Crystal	Space group	Method	Remark	ΔE_f [eV per atom]
Ba2SnBi2	#36	r2SCAN	-	-0.87
Mo3Ga3B	#44	SevenNet-0 (machine-learned potential)	doubtful: it relaxed to a cell whose proportions differ from the given one's by over 8%	0.02
CaPt3Si	I4mm	SevenNet-l3i5 (machine-learned potential)	-	-0.93
Heusler ScPd2Al	Fm-3m	mBEEF	doubtful: it includes the strain energy of another functional's geometry	-1.08
RbHI2	#140	r²SCAN-L	-	-0.97
MnRh5In4	P4/mmm	MACE-MPA-0 (machine-learned potential)	-	-0.40
FrAuSe	#63	PET-MAD-S 1.6 (machine-learned potential)	doubtful: it relaxed to a cell whose proportions differ from the given one's by over 8%	-0.84
HfV2O6	#12	r²SCAN+D3(BJ)	doubtful: it includes the strain energy of another functional's geometry	-2.95
Zr6NbBi	#38	PET-OMat-S (machine-learned potential)	-	-0.02
Nb2Mn3Ge	P63/mmc	LDA	doubtful: it includes the strain energy of another functional's geometry	-0.24
Ga5AlAs2Sb4	#6	r²SCAN+SOC	-	-0.29
Cu4CoSn2S7	#5	PET-OMat-S+D3(BJ) (machine-learned potential)	not the ground state	-0.40
Hf6Ga2N	#225	PET-OMat-S (machine-learned potential)	-	-0.58
In5GaAl2N2P6	#8	PBEsol	-	-0.19
BaLaPd2P2	#164	r2SCAN	-	-1.29
VWRu2Ni4Si10	#5	r²SCAN-L	doubtful: it includes the strain energy of another functional's geometry	-0.23
BaCa3Zn4Sn4	C2/m	PBEsol	-	-0.52
ZnCd5S2SeTe3	#8	rSCAN	doubtful: it includes the strain energy of another functional's geometry	-0.65
Ag2AsSe3	#44	PET-MAD-S 1.6 (machine-learned potential)	-	-0.13
MgCuAs	P3m1	MACE-MPA-0 (machine-learned potential)	-	-0.31
Sc2AuGa3	P3m1	LDA	doubtful: it includes the strain energy of another functional's geometry	-0.74
SnGeS3	#14	LDA	doubtful: it includes the strain energy of another functional's geometry	-0.57
CrPd2Au6	C2/m	MACE-MPA-0 (machine-learned potential)	not the ground state	-0.04
Zr4Cu2Au2AlGa3	#35	PBEsol	-	-0.48